Computed values

At the r²SCAN level, V6NiSn (Pm-3, #200) shows a volumetric mass density of 7.24 g/cm³, a signed distance to the hull of all other phases (positive above) of 97 meV/atom, an energy of cohesion of 4.55 eV/atom and a density of states at the Fermi energy of 0.86 per eV per atom.
According to r²SCAN+U, In2O (P-3m1) has a volumetric mass density of 6.61 g/cm³ and a density of states at the Fermi energy of 0.203 per eV per atom. In experiments on In2O (phase not stated), the density is 6.99 g/cm³.
At the r²SCAN level, InGa3O6 (Pna21) shows a volumetric mass density of 6.27 g/cm³, a signed distance to the hull of all other phases (positive above) of 22 meV/atom and an energy of cohesion of 4.80 eV/atom.
At the r²SCAN level, CaNdNi6 (P4/mmm) shows a volumetric mass density of 6.95 g/cm³, a signed distance to the hull of all other phases (positive above) of 307 meV/atom and a density of states at the Fermi energy of 0.71 per eV per atom.
At the r²SCAN level, Y7B (Cmcm, #63) shows a volumetric mass density of 4.41 g/cm³, a signed distance to the hull of all other phases (positive above) of 22 meV/atom, an energy of cohesion of 4.47 eV/atom and a density of states at the Fermi energy of 0.79 per eV per atom.
According to r²SCAN, Tl5Y3S12 (C2/m, #12) has a volumetric mass density of 5.23 g/cm³, a signed distance to the hull of all other phases (positive above) of 65 meV/atom and an energy of cohesion of 3.96 eV/atom.
According to r²SCAN, Ca4P2Te (I-42d) has a volumetric mass density of 3.22 g/cm³, a signed distance to the hull of all other phases (positive above) of 8 meV/atom and an energy of cohesion of 3.98 eV/atom.
At the r²SCAN+U level, FeInHf2O6 (P21/c, #14) shows a volumetric mass density of 7.58 g/cm³.
At the r²SCAN level, ScRuN (Amm2) shows a volumetric mass density of 7.20 g/cm³, a signed distance to the hull of all other phases (positive above) of 236 meV/atom, an energy of cohesion of 6.25 eV/atom and a density of states at the Fermi energy of 0.34 per eV per atom.
At the r²SCAN level, Hf2TaC (P21/m, #11) shows a volumetric mass density of 13.65 g/cm³ and a signed distance to the hull of all other phases (positive above) of 43 meV/atom.
At the r²SCAN+U level, Ti2ReO6 (P21/c, #14) shows a volumetric mass density of 6.51 g/cm³.
At the r²SCAN+U level, Cu3AlO6 (C2/m, #12) shows a volumetric mass density of 5.35 g/cm³, a signed distance to the hull of all other phases (positive above) of 124 meV/atom and a density of states at the Fermi energy of 0.07 per eV per atom.
According to r²SCAN+rVV10, PtSb2S4 (P-3m1, #164) has a volumetric mass density of 6.19 g/cm³, a signed distance to the hull of all other phases (positive above) of 223 meV/atom, an energy of cohesion of 3.59 eV/atom and a density of states at the Fermi energy of 0.41 per eV per atom.
At the r²SCAN level, Cs4WS5 (P21/m, #11) shows a volumetric mass density of 3.49 g/cm³, a signed distance to the hull of all other phases (positive above) of 46 meV/atom and an energy of cohesion of 3.72 eV/atom.
At the r²SCAN level, LiTiO2 (I41/amd, #141) shows a volumetric mass density of 4.18 g/cm³, a signed distance to the hull of all other phases (positive above) of -18 meV/atom, an energy of cohesion of 5.86 eV/atom and a density of states at the Fermi energy of 0.26 per eV per atom. As measured, LiTiO2 (Fm-3m) has a density of 3.8 g/cm³ (powder, cubic, disordered Li and Ti).
According to r²SCAN, Sc3O4 (Cc, #9) has a volumetric mass density of 3.70 g/cm³, a signed distance to the hull of all other phases (positive above) of 67 meV/atom and an energy of cohesion of 6.96 eV/atom.
At the GGA-PBEsol level, V2ZnB3 (Cmcm) shows a volumetric mass density of 6.06 g/cm³, a signed distance to the hull of all other phases (positive above) of 80 meV/atom and a density of states at the Fermi energy of 0.36 per eV per atom.
At the r²SCAN+rVV10 level, MnAlO3(OH) (Pm, #6) shows a volumetric mass density of 4.40 g/cm³, a signed distance to the hull of all other phases (positive above) of 36 meV/atom and an energy of cohesion of 5.30 eV/atom.
According to revTPSS, Fe6Ga2B (Pnnm, #58) has a volumetric mass density of 8.09 g/cm³ and a density of states at the Fermi energy of 0.54 per eV per atom.
According to r²SCAN, Ca3SnO4 (R-3m, #166) has a volumetric mass density of 4.21 g/cm³, a signed distance to the hull of all other phases (positive above) of 242 meV/atom, an energy of cohesion of 5.17 eV/atom and a density of states at the Fermi energy of 0.00 per eV per atom.
At the r²SCAN level, Zr2TaBC2 (C2/m) shows a volumetric mass density of 8.77 g/cm³, an energy of cohesion of 7.70 eV/atom and a density of states at the Fermi energy of 0.249 per eV per atom.
At the r²SCAN level, Hf2TiN4 (C2/m) shows a volumetric mass density of 9.85 g/cm³, a signed distance to the hull of all other phases (positive above) of 53 meV/atom and a density of states at the Fermi energy of 0.02 per eV per atom.
At the r²SCAN+rVV10 level, GeS4 (C2, #5) shows a volumetric mass density of 2.67 g/cm³, a signed distance to the hull of all other phases (positive above) of 35 meV/atom and an energy of cohesion of 3.48 eV/atom.
At the r²SCAN+U level, Mn2SiO4 (Pnma) shows a volumetric mass density of 4.12 g/cm³. Measurements on it find a density of 4.1545 g/cm³ (olivine, 298 K, X-ray diffraction).
At the r²SCAN level, Zr5C4Sb (P63/mmc, #194) shows a volumetric mass density of 6.93 g/cm³, a signed distance to the hull of all other phases (positive above) of 20 meV/atom, an energy of cohesion of 7.10 eV/atom and a density of states at the Fermi energy of 0.20 per eV per atom.
At the r²SCAN+rVV10 level, LaGeO2(PO4) (P-421m, #113) shows a volumetric mass density of 4.88 g/cm³, a signed distance to the hull of all other phases (positive above) of 239 meV/atom and an energy of cohesion of 5.84 eV/atom.
According to r²SCAN, Ba3InN3 (P4/nmm) has a volumetric mass density of 5.16 g/cm³, an energy of cohesion of 3.84 eV/atom and a density of states at the Fermi energy of 0.406 per eV per atom.
At the r²SCAN level, AgAu2O4 (Cmmm, #65) shows a volumetric mass density of 8.59 g/cm³, a signed distance to the hull of all other phases (positive above) of 80 meV/atom and an energy of cohesion of 3.12 eV/atom.
According to r²SCAN, MgZnBeO3 (Pna21) has a volumetric mass density of 4.13 g/cm³, a signed distance to the hull of all other phases (positive above) of 61 meV/atom and an energy of cohesion of 5.05 eV/atom.
At the r²SCAN+U level, InVO3 (P-1, #2) shows a volumetric mass density of 6.19 g/cm³ and a signed distance to the hull of all other phases (positive above) of 47 meV/atom.
According to r²SCAN, CaPt3P2F2 (C2/m, #12) has a volumetric mass density of 9.64 g/cm³, a signed distance to the hull of all other phases (positive above) of 93 meV/atom, an energy of cohesion of 5.30 eV/atom and a density of states at the Fermi energy of 0.24 per eV per atom.
At the r²SCAN+rVV10 level, Mg2BiI (I-42d, #122) shows a volumetric mass density of 4.34 g/cm³, a signed distance to the hull of all other phases (positive above) of 156 meV/atom and an energy of cohesion of 2.40 eV/atom.